Computed values

r2SCAN meta-GGA gives La<sub>5</sub>AuGa<sub>2</sub> (I4/mcm) a ρ × λ (worst axis) of 50.3 ×10⁻¹⁶ Ω m² and a spin polarization of the current of -6 %.

r2SCAN meta-GGA gives TiPt<sub>12</sub>Ga<sub>3</sub> (P4/mmm) a ρ × λ (worst axis) of 17.4 ×10⁻¹⁶ Ω m².

r2SCAN meta-GGA gives Y<sub>2</sub>Pt<sub>4</sub>GaGe<sub>3</sub> (P-4m2) a ρ × λ (worst axis) of 27.6 ×10⁻¹⁶ Ω m².

r2SCAN meta-GGA predicts that Sr<sub>2</sub>Pd<sub>3</sub>PtAs<sub>4</sub> (P-4m2) has a ρ × λ (worst axis) of 75.2 ×10⁻¹⁶ Ω m².

r2SCAN meta-GGA predicts that Sc<sub>6</sub>Rh<sub>2</sub>Zn (Immm) has a ρ × λ (worst axis) of 41.7 ×10⁻¹⁶ Ω m².

r2SCAN meta-GGA predicts that Zr5CoPb3 (P63/mcm) has a ρ × λ (worst axis) of 48.1 ×10⁻¹⁶ Ω m² and a spin polarization of the current of -11 %.

r2SCAN+rVV10 predicts that MnNbTe4 (P2/m) has a ρ × λ (worst axis) of 51.7 ×10⁻¹⁶ Ω m² and a spin polarization of the current of 43 %.

r2SCAN meta-GGA gives YTi<sub>4</sub>Ir<sub>5</sub> (P4/mmm) a ρ × λ (worst axis) of 66.3 ×10⁻¹⁶ Ω m² and a spin polarization of the current of 11 %.